DFT results

SnGe$_3$O$_8$ [R$\bar{3}$] by PW91 (remark: doubtful) -> hole mass (harmonic mean over directions) 0.826 m_e
Sc2TaNbO8 [P2], +4.5% shear strain between [010] and [100] by DFT (PBE) (remark: doubtful) -> hole mass (harmonic mean over directions) 3.586 m_e